When ordered Ge0.75Si0.25 (#115) ((100)-plane biaxial strain: -2%) is calculated with GFN1-xTB (tight binding) (remark: without LO-TO splitting), the maximum zone-center phonon frequency (no LO-TO splitting) is 343 1/cm.
When ordered Ta0.5Nb0.5P (#187) ((0001)-plane biaxial strain: +0.75%) is calculated with DFT-PBEsol, the a-axis lattice constant is 3.313 Å, the c lattice constant is 6.605 Å, the volumetric mass density is 8.880 g/cm³, the ⟨dNN⟩ is 2.526 Å, the minimum first-shell distance around Nb is 2.525 Å and the distance from niobium to the furthest atom in its first coordination sphere is 2.525 Å.
We ran DFT (LDA) on In4TeSeS2 (#6) ((001) biaxial strain, ε∥ = -2.25%, ε⊥ = 0) (remark: doubtful: the gap is so narrow that the bands may be crossed or inverted) and found that its computed band gap is 0.06 eV.
We ran DFT-PBEsol on CdY (#221) (keeping the TmCd lattice) and found that its computed band gap is 0.00 eV.
When GaPdLi2 (#216) is calculated with AM05, the electronic DOS in a window of about ±0.2 eV centered on the Fermi energy is 0.358 states/eV per atom and the mean Fermi velocity ⟨vF⟩ is 8.615 10⁵ m/s.
When ordered Hf0.6Ti0.4N (#71) is calculated with DFT-PBEsol, the volumetric mass density is 10.99 g/cm³, the ⟨dNN⟩ is 2.164 Å, the a-axis lattice constant is 3.104 Å, the b is 4.400 Å, the c lattice constant is 15.51 Å and the mean Ti-site bond distance (CN = 6) is 2.171 Å.
When NiAs-type barium monoxide (#194) is calculated with AM05, the computed minimum direct band gap is 2.422 eV. As measured, BaO (NaCl type, Fm-3m) has a smallest direct gap of 3.98 eV (single crystal, 2 K, direct gap at X point).
We ran revPBE+D3(BJ) on AlIn6P7 (#160) and found that its average volume per atom is 24.5 A^3/atom.